Simulation summary

## crystalline Mo3AlC4 on amorphous ZrO2 with 4.5 O/nm² between them
r2SCAN meta-GGA results
remark: a learned potential made the glass; this method failed its lab check
effective workfunction Φ_eff: 4.113 eV

## CuRe on amorphous SiO2
r2SCAN meta-GGA results
remark: a learned potential made the glass
effective workfunction Φ_eff: 3.940 eV
metal work function after separation from the dielectric: 4.215 eV
unrelaxed interfacial separation energy per unit area: 0.582 J m⁻²

## crystalline CuIr–amorphous HfO2 interface, with 4.5 O/nm² at the interface
r2SCAN meta-GGA results
remark: a learned potential made the glass; this method failed its lab check
effective workfunction Φ_eff: 5.593 eV

## crystalline IrZn–amorphous ZrO2 interface, with 4.5 O/nm² at the interface
r2SCAN meta-GGA results
remark: a learned potential made the glass; this method failed its lab check
effective workfunction Φ_eff: 5.210 eV

## Mn3Pt–amorphous SiO2 interface
r2SCAN meta-GGA results
remark: a learned potential made the glass
effective workfunction Φ_eff: 4.334 eV
metal work function after separation from the dielectric: 4.662 eV
unrelaxed interfacial separation energy per unit area: 0.627 J m⁻²

## Re3Si–amorphous Al2O3 interface
r2SCAN meta-GGA results
remark: a learned potential made the glass; this method failed a lab check: effective work function on HfO₂
effective workfunction Φ_eff: 4.230 eV

## crystalline PtRu–amorphous HfO2 interface, with 7 O/nm² at the interface
r2SCAN meta-GGA results
remark: a learned potential made the glass; this method failed its lab check
effective workfunction Φ_eff: 6.013 eV

## Zr3Tl–amorphous Al2O3 interface
r2SCAN meta-GGA results
remark: a learned potential made the glass; this method failed a lab check: effective work function on HfO₂
effective workfunction Φ_eff: 3.880 eV

## crystalline Ir3Be on amorphous ZrO2
r2SCAN meta-GGA results
remark: a learned potential made the glass; this method failed its lab check
effective workfunction Φ_eff: 4.543 eV

## crystalline TaWN2–amorphous HfSiO4 interface, with 7 O/nm² at the interface
r2SCAN meta-GGA results
remark: a learned potential made the glass; this method failed its lab check
effective workfunction Φ_eff: 5.633 eV

## Ru3Al–amorphous Al2O3 interface
r2SCAN meta-GGA results
remark: a learned potential made the glass; this method failed a lab check: effective work function on HfO₂
effective workfunction Φ_eff: 4.399 eV

## crystalline W3Cr–amorphous ZrO2 interface, with 4.5 O/nm² at the interface
r2SCAN meta-GGA results
remark: a learned potential made the glass; this method failed its lab check
effective workfunction Φ_eff: 4.110 eV

## crystalline ReZr–amorphous Al2O3 interface, with 2 O/nm² at the interface
r2SCAN meta-GGA results
remark: a learned potential made the glass; this method failed its lab check
effective workfunction Φ_eff: 3.544 eV

## Co3Nb–amorphous SiO2 interface
r2SCAN meta-GGA results
remark: a learned potential made the glass
effective workfunction Φ_eff: 4.123 eV
metal work function after separation from the dielectric: 4.158 eV
unrelaxed interfacial separation energy per unit area: 1.255 J m⁻²

## Be3Cu on amorphous HfO2
r2SCAN meta-GGA results
remark: a learned potential made the glass; this method failed a lab check: effective work function on HfO₂
effective workfunction Φ_eff: 3.593 eV

## crystalline V3AlN4 on amorphous Al2O3 with 4.5 O/nm² between them
r2SCAN meta-GGA results
remark: a learned potential made the glass; this method failed its lab check
effective workfunction Φ_eff: 5.576 eV

## Nb3Zr–amorphous HfO2 interface
r2SCAN meta-GGA results
remark: a learned potential made the glass; this method failed a lab check: effective work function on HfO₂
effective workfunction Φ_eff: 3.622 eV

## Al3Mn on amorphous SiO2
r2SCAN meta-GGA results
remark: a learned potential made the glass
effective workfunction Φ_eff: 3.876 eV
metal work function after separation from the dielectric: 4.215 eV
unrelaxed interfacial separation energy per unit area: 0.594 J m⁻²

## crystalline Pd3Ru on amorphous HfO2 with 2 O/nm² between them
r2SCAN meta-GGA results
remark: a learned potential made the glass; this method failed its lab check
effective workfunction Φ_eff: 5.233 eV

## CrTi–amorphous HfSiO4 interface
r2SCAN meta-GGA results
remark: a learned potential made the glass; this method failed a lab check: effective work function on HfO₂
effective workfunction Φ_eff: 4.126 eV

## crystalline V3Ag–amorphous Al2O3 interface, with 7 O/nm² at the interface
r2SCAN meta-GGA results
remark: a learned potential made the glass; this method failed its lab check
effective workfunction Φ_eff: 4.022 eV

## crystalline Ti3TaN4–amorphous HfO2 interface
r2SCAN meta-GGA results
remark: a learned potential made the glass; this method failed its lab check
effective workfunction Φ_eff: 3.642 eV

## crystalline Nb3WC4–amorphous HfSiO4 interface, with 2 O/nm² at the interface
r2SCAN meta-GGA results
remark: a learned potential made the glass; this method failed its lab check
effective workfunction Φ_eff: 5.131 eV

## AuZr–amorphous HfO2 interface
r2SCAN meta-GGA results
remark: a learned potential made the glass; this method failed a lab check: effective work function on HfO₂
effective workfunction Φ_eff: 3.618 eV

## Ba3In–amorphous Al2O3 interface
r2SCAN meta-GGA results
remark: a learned potential made the glass; this method failed a lab check: effective work function on HfO₂
effective workfunction Φ_eff: 3.233 eV

## Ir3Ni–amorphous HfSiO4 interface
r2SCAN meta-GGA results
remark: a learned potential made the glass; this method failed a lab check: effective work function on HfO₂
effective workfunction Φ_eff: 5.031 eV

## AlSi–amorphous HfSiO4 interface
r2SCAN meta-GGA results
remark: a learned potential made the glass; this method failed a lab check: effective work function on HfO₂
effective workfunction Φ_eff: 3.911 eV

## crystalline Ir3Tc–amorphous ZrO2 interface, with 7 O/nm² at the interface
r2SCAN meta-GGA results
remark: a learned potential made the glass; this method failed its lab check
effective workfunction Φ_eff: 5.644 eV

## crystalline HfVN2–amorphous ZrO2 interface, with 4.5 O/nm² at the interface
r2SCAN meta-GGA results
remark: a learned potential made the glass; this method failed its lab check
effective workfunction Φ_eff: 4.488 eV

## largely disordered Sc–amorphous HfO2 interface, with 4.5 O/nm² at the interface
r2SCAN meta-GGA results
remark: a learned potential made the glass; this method failed its lab check
effective workfunction Φ_eff: 3.420 eV

## crystalline TiN–amorphous ZrO2 interface
r2SCAN meta-GGA results
remark: a learned potential made the glass; this method failed its lab check
effective workfunction Φ_eff: 3.475 eV

## crystalline Zr3MoC4–amorphous ZrO2 interface, with 7 O/nm² at the interface
r2SCAN meta-GGA results
remark: a learned potential made the glass; this method failed its lab check
effective workfunction Φ_eff: 3.613 eV